{"formula": "Hf2ZrNiPd3As4", "sg": "Pm, No. 6", "xc": "r2SCAN", "states at Fermi level with spin-orbit coupling [per eV per atom]": 0.11}
{"formula": "Ca2AgBi", "sg": "P4/mmm, No. 123", "xc": "r²SCAN+rVV10", "states at Fermi level with spin-orbit coupling [per eV per atom]": 0.30}